{"formula": "one Se atom on free-standing monolayer h-BN with a four-atom hole (one B and its three neighbours)", "case": "at the transition state for passing through", "xc": "HSE06-D3(BJ) on r2SCAN+rVV10 geometries", "remark": "bonds of the sheet break open", "theoretical electronic bandgap at the Gamma point (periodic sheet, 68 atoms) [eV]": 4.12}